First-principles data

[detailed balance with unit sticking on r2SCAN+rVV10//rev-vdW-DF2] cyclo[CH(SiCl3)CHCHCHCH] adsorbate on the Si-terminated IrSi(011) facet (axes b < a < c) (remark: the same calculation in rev-vdW-DF2 missed its lab check on binding energies): log10 k_des (s⁻¹) at 200 °C = -3.5, log10 k_des (s⁻¹) at 300 °C = 0.5, log10 k_des (s⁻¹) at 400 °C = 3.2